Cs2NaVO4 (P21/m) by HSE06 hybrid DFT → calculated E_gap 5.58 eV
monoclinic Na2PaTaN4 (P2/m, monoclinic) by r2SCAN meta-GGA → calculated E_gap 1.02 eV